compound; system; theory; remark; minimum segregation energy over all sites, relative to a substitutional site in bulk RuAl (negative if bound) [eV]
Ti substituting for Al at the Σ3 (112)[1-10] symmetric tilt grain boundary in CsCl-type RuAl; one solute atom per 0.87 nm²; DFT-r2SCAN; "not checked against measurements; the host has moments that may be an artifact"; -0.10